Calculated properties

[PBEsol ΔSCF on r2SCAN+rVV10 geometries] clean Cu(111) surface, surface Cu atom (bonded to H and 9 Cu, and to Al of the adsorbate; 0.1 Å above the adsorbate-free surface's top heavy atom; one of 2 alike) beside intact adsorbed AlH3(NMe3), surface concentration Γ = 1.14 nm⁻² (remark: its lab check passed, but had no case like this; at best metastable, as a reacted form is lower): Cu 2p3/2 BE (vs. EF, one-point calibration to experiment) = 933.26 eV, binding energy offset of the copper 2p3/2 photoemission peak from the substrate's own peak = 0.45 eV
[HSE06 ΔSCF on r2SCAN geometries] cubic Sc2O3 in Ia-3, Mg on Sc's site next to N on O's site, charge 0, on the Sc site with 6 O at 2.08 to 2.16 Å, atom: N with 1 O at 1.56 Å and 3 Sc at 2.04 to 2.24 Å, part of the defect (remark: such values missed their lab check): N 1s core-level shift with respect to N_O in the -1 charge state = 2.98 eV